Compound, Space group, Method, V/N [A^3/atom]
Sr3MoTe5 (strontium molybdenum telluride), "Amm2, no. 38", r2SCAN, 36.2